Simulation summary

According to r2SCAN + T-matrix and Boltzmann transport, oxygen vacancies in ZnInGaO$_4$ (R3m, rhombohedral) (ordered model, O site with 1 Zn and 3 In nearest neighbors, neutral defect density 1e20 cm⁻³, at 300 K in the relaxation time approximation) (remark: this method missed its lab check; the real, disordered material conducts heat much less well; a lower structure may have been missed; this charge state may not be the stable one) has a Λ$_{ph}$ at 50% cumulative κ$_{ph}$ of 140 nm.